Crystal; Space group; Theory; Remark; Result
U3Bi4; I-43d; r2SCAN+rVV10; -; U-projected spin moment magnitude from a calculation with spin-orbit coupling 2.41 μB
Ca3PCl3 perovskite; -; r2SCAN + spin-orbit coupling; -; "valence-band split-off energy 0.038 eV; valence-band spin-splitting energy 0.00 meV; valence-band spin-splitting strength αv 0.00 eV Å; conduction-band split-off energy 0.00 eV; conduction-band spin splitting Δc 0.00 meV"
Sc4MgIr2Zn; R-3m, #166; r2SCAN; -; "reflectivity (450 nm) 38 %; reflectivity (550 nm) 37 %; reflectivity (633 nm) 41 %; reflectivity (650 nm) 41 %"
UOs2; Fd-3m; r2SCAN; -; "lightness (L*) 82; a* value 1; b* 2; C* (CIELAB color) 2"
RbMgRhCl6; P312; r2SCAN+rVV10; -; cell volume per atom 28 A^3/atom
CsCuTiSe3; P2_1/m, #11; r2SCAN+rVV10; -; "ΔE_hull 17 meV per atom; cohesive energy of the solid 4.16 eV atom⁻¹; mass per unit volume 5.25 g/cm³"
HfVCAs; P-3m1; r2SCAN; -; Fermi-level density of states g(EF) in the presence of SOC 0.25 per eV per atom
Er(NO3)3; P2_1/c, #14; HSE06; 4f levels left out; computed VBM–CBM gap 5.3 eV
Ca2LaRh; Cmcm; r2SCAN; -; "width of the energy range where the principal components of Re ε differ in sign 0.00 eV; average interband ε₂ between 800 and 2500 nm 33"
MnScF7; P21; r2SCAN+U; -; asymptotic Curie temperature -3.3 K
HfTiCSb; P-3m1; r2SCAN; -; "magnitude of e²qQ/h at the Ti site 8.33 MHz; Ti NQR frequency ν_NQR (highest line) 1.79 MHz; electric field gradient (EFG) Vzz at antimony nuclei -21.0 ×10²¹ V/m²; (Vxx − Vyy)/Vzz at the Sb site 0.00; magnitude of e²qQ/h at the Sb site 276 MHz; Sb NQR frequency ν_NQR (highest line) 82.7 MHz"
Fe2MnGe; Fm-3m; r2SCAN; -; "bare Drude plasma energy 2.83 eV; lowest plasmon energy ħω_pl 20.92 eV; αs (opaque sample) 43 %; light transmittance τv of a 10 nm layer 21 %; average interband ε₂ between 800 and 2500 nm 38"